crystal & symmetry & functional & result \\
\hline
orthorhombic TiZr$_2$ & No. 63 & DFT-r2SCAN & Zr 4d PDOS at E$_F$ (states/eV/Zr atom) 0.54; Ti 3d PDOS at E$_F$ (states/eV/Ti atom) 0.76 \\
tetragonal AlCuZr$_2$ & No. 123 & DFT-r2SCAN & CIE L* 79; colour parameter a* 3; yellowness (b*) 4; chroma C* 5 \\
Ni2Zn2Ga & C2/m & DFT-r2SCAN & reflectance at a wavelength of 450 nm 44 %; reflectance at a wavelength of 550 nm 43 %; reflectance at a wavelength of 633 nm 51 %; reflectance at a wavelength of 650 nm 53 % \\
Rh3Zn3Ga & Cmmm & DFT-r2SCAN & ε$_2$ at 3 eV excluding the intraband (Drude) term 9.8; ε$_2$ at 5 eV excluding the intraband (Drude) term 6.6 \\
tetragonal ZnAg$_2$SiTe$_4$ & No. 121 & r2SCAN+rVV10 & electron effective mass m* 0.12 mₑ \\
CrP4O12 & C2/c & r2SCAN+U & μ$_{0M}$ 0.11 T \\
C4H8AgNO2S & P212121 & r2SCAN+rVV10 & effective mass of electrons in the layer plane 6.5 mₑ; electron effective mass m$_n$* (density of states) 8.3 mₑ; effective DOS N$_c$ (T = 300 K) 6e+20 per cm³; energy difference between the first and second conduction bands 0.00 eV; hole effective mass m$_h$* 3.9 mₑ; hole mass m$_h$ along the layers 3.0 mₑ \\
KSc(SeO3)2 & Pnma & DFT-r2SCAN & avg. Bader charge (K) 0.88 e; avg. Bader charge (Sc) 2.18 e; avg. Bader charge (Se) 2.08 e; avg. Bader charge (O) -1.20 e \\